First-principles data

Calculations on InAu₂Sb (R3̄m, #166) with LDA (remark: doubtful: it relaxed to a cell whose proportions differ from the given one's by over 8%) yield a density of states within about 0.2 eV of the Fermi level of 0.395 states/eV per atom and a mean Fermi velocity of 11.35 10⁵ m/s. Calculations on Mg₂CdHg₄Te₇ (R3m, #160) with PET-OMat-S+D3(BJ) (machine-learned potential) yield an elastic constant C44 of 10.49 GPa, a Poisson's ratio (Hill average) of 0.359, a longitudinal speed of sound in a polycrystal of 2.930 km/s, a transverse speed of sound in a polycrystal of 1.376 km/s and an elastic Debye temperature of 141.7 K. Calculations on MgHg3O4 (P-43m) with HISS (remark: without LO-TO splitting) yield a top optical phonon of 513 cm⁻¹. Calculations on KCdP (P63/mmc) with PET-OMAD-S (machine-learned potential) yield an energy of formation of -0.3 eV per atom. Calculations on HfSnSe4 (Cmmm) with r²SCAN+rVV10 yield a calculated band gap of 0.0 eV. Calculations on beta-Y₂Si₂O₇ (C2/m, #12) (+1.5% biaxial strain in the (100) plane, other dimensions held) with GGA-PBEsol yield an energy relative to the unstrained cell of 5.306 meV/atom and a mean in-plane stress, positive in tension of 4.280 GPa. With HSE, we obtain for cristobalite-type AlPO₄ (I4̄, #82) (-3% biaxial strain in the (001) plane, other dimensions held) a calculated smallest direct gap of 7.762 eV, an energy relative to the unstrained cell of 4.760 meV/atom and a mean in-plane stress, positive in tension of -1.315 GPa. With B1WC, we obtain for KBaSb (F4̄3m, #216) a calculated band gap of 1.8 eV.